Task: estimate the PET-OMAD-S (machine-learned potential) result for tetragonal SrZnSn₃ in I4mm (remark: without LO-TO splitting).
Answer: top optical phonon 182 cm-1

Task: estimate the HSE06 result for orthorhombic V₂Al in Cmcm (remark: without LO-TO splitting).
Answer: top optical phonon 389 cm-1

Q: What does MACE-MPA-0 (machine-learned potential) give for triclinic Bi₂Sb₄O₈S in P1̄ (remark: without LO-TO splitting)?
A: The top optical phonon is 663 cm-1.

Task: estimate the PET-OMat-S+D3(BJ) (machine-learned potential) result for MgHg2Cl6 in C2/m (remark: without LO-TO splitting).
Answer: top optical phonon 284 cm-1

Q: What does PBEsol give for tetragonal Ti₄WCu₃ in P4/mmm (remark: without LO-TO splitting)?
A: The top optical phonon is 285 cm-1.

Q: What does PET-OMat-S+D3(BJ) (machine-learned potential) give for Hg4S2SeTe in Amm2 (remark: without LO-TO splitting)?
A: The top optical phonon is 243 cm-1.

Task: estimate the PET-OMat-S (machine-learned potential) result for hexagonal YPd₂Al₃ in P6/mmm ((101̄0)-plane biaxial strain: +1.5%) (remark: without LO-TO splitting).
Answer: top optical phonon 430 cm-1

Q: What does MACE-MPA-0 (machine-learned potential) give for orthorhombic Ca₂Sn₃ in Immm (remark: without LO-TO splitting)?
A: The top optical phonon is 155 cm-1.

Task: estimate the r2SCAN result for tetragonal HfTiIn in P4/nmm (remark: without LO-TO splitting).
Answer: top optical phonon 196 cm-1

Q: What does MACE-MPA-0 (machine-learned potential) give for rhombohedral AuSn₂ in R3̄m (remark: doubtful; without LO-TO splitting)?
A: The top optical phonon is 99 cm-1.

Task: estimate the PET-OMAD-S (machine-learned potential) result for Hg2Zn4S3Te3 in P3m1 (remark: without LO-TO splitting).
Answer: top optical phonon 316 cm-1

Q: What does MACE-MPA-0 (machine-learned potential) give for tetragonal LiZn₂InO₄ in I4̄2m (remark: without LO-TO splitting)?
A: The top optical phonon is 537 cm-1.